| compound | space group | system | functional | remark | result | measured |
|---|---|---|---|---|---|---|
| FeNbO$_4$ | Cmmm, #65 | - | MACE-MPA-0 (machine-learned potential) | not the ground state | Hill shear modulus 85.91 GPa; Hill-averaged Young's modulus 225.0 GPa | - |
| NiClI | R3m, #160 | two-dimensional structure, 2-layer | PBE+D3(BJ) | - | cleavage energy E$_{cl}$ 0.33 J/m2 | - |
| MgHg2ZnS4 | P3m1 | - | HSE06@PBE | - | calculated E$_g$ 1.65 eV | - |
| GaSb | - | (110)-oriented surface, 4.4 Å slab | PW91 | - | electron affinity (EA) 3.72 eV | electron affinity = 4.06 eV (single crystal, (110) face, photoelectric threshold minus gap) |
| SrBi$_3$ | Pm-3m, #221 | (111)-oriented surface, 8.6 Å slab | vdW-DF-cx | - | work function Φ 3.56 eV | - |
| BaHgPb | C2/m, #12 | - | GGA-PBEsol | - | cell parameter a 12.00 Å; unit-cell edge length b 5.246 Å; unit-cell edge length c 8.412 Å; conventional unit cell angle β 133.7 deg | - |
| NaCrSe2 | R-3m | Mg substituting for Cr, 14.3% Mg | GGA-PBEsol | - | calculated largest energy gap near the Fermi level 0.824 eV; calculated highest occupied to lowest unoccupied eigenvalue gap 0.000 eV | - |
| β-Ti3Au | Pm-3n | - | r²SCAN | - | density of states N(E) averaged over approximately E$_F$ ± 0.4 eV 0.994 states/eV per atom | - |
| MgZnO$_2$ | P3m1, #156 | O-site F (F$_{O}$) (next to 3 Mg and 1 Zn), 1/18 substitution | WC | doubtful: it includes the strain energy of another functional's geometry | substitutional energy 0.42 eV | - |
| CuSi$_2$P$_3$ | P3m1, #156 | (11-20)-oriented surface, 5.6 Å slab | GGA-PBE | - | avg. NN distance r$_{NN}$ 2.234 Å; film thickness measured between the outermost atomic centers 4.454 Å; minimum atomic pair distance r$_{min}$ 2.141 Å | - |
| fluorite-type CoSi$_2$ | Fm-3m, #225 | - | LDA | - | cell parameter a 5.287 Å | a = 5.36 Å (fluorite, 298 K) |
| 1T-VS$_2$ | - | two-dimensional structure, 1L nanosheet | LDA | - | cleavage energy E$_{cl}$ 0.35 J/m2 | - |
| BSb | F-43m | (110) surface, 9.3 Å film | RPBE | doubtful: it includes the strain energy of another functional's geometry | specific surface energy 1.05 J/m2 | - |
| LaCu$_2$Si$_2$ | I4/mmm, #139 | (100)-oriented surface, 8.2 Å slab | r2SCAN+rVV10 | - | density of states N(E) averaged over approximately E$_F$ ± 0.2 eV 0.420 states/eV per atom | - |
| MoSTe | P3m1, #156 | two-dimensional structure, 3-layer | r2SCAN+rVV10 | doubtful | work function Φ 3.75 eV | - |
| BaSrTi2O6 | R3m | N substituting for O (5-fold site), 8.33% N | GGA-PBE | - | total spin moment per cell 1 μ_B; largest single-site spin moment (m$_{max}$) 0.822 μ_B | - |